First-principles data

- Mn5AgGe4 [Amm2]: DFT-r2SCAN volume 16.6 Å³/atom